DFT results

Q: What does N12 give for C6FI2N3O6 (C2, no. 5) (with the lattice vectors of C6HI2N3O6)?
A: The calculated band-gap energy is 1.61 eV.

Q: What does r2SCAN give for Ba2GdSbO6 double perovskite?
A: The electron band mass is 0.38 m0.

Q: What does HSE06+D3(BJ) give for C18H8N4S2 (C2/m, no. 12)?
A: The electron band mass is 1.54 m0.

Q: What does PBEsol give for Cr5Al2CN2 (R-3m) (remark: not the ground state)?
A: The ΔE_f is -0.35 eV atom⁻¹.

Q: What does r2SCAN give for TaRuCo2 (I4/mmm, no. 139) (under biaxial strain of -0.8% in the (001) plane)?
A: The volume is 12.6 Å^3/atom.

Task: estimate the HSE06+D3(BJ) result for MoS2 (P-6m2).
Answer: lowest photon energy hν with α ≥ 10 μm⁻¹ 2.300 eV, reflectance (589 nm) 37.52 %, RI at 589 nm 4.160, RI at 193 nm 2.299 and extinction coefficient at 193 nm 2.726
Experimentally, MoS2 (molybdenite, P63/mmc) has a refractive index of 4.7 (at 589.3 nm).

Q: What does PBEsol+DMFT give for W3VCrN5 (R3m, no. 160) (under 4.5 GPa pressure) (remark: not the ground state)?
A: The largest long-lived d-shell local moment in the paramagnetic state is 2.672 μ_B and the largest instantaneous d-shell magnetic moment is 2.931 μ_B.

Task: estimate the LDA result for Be8ZrTa3 (Fmmm).
Answer: calculated band-gap energy 0.00 eV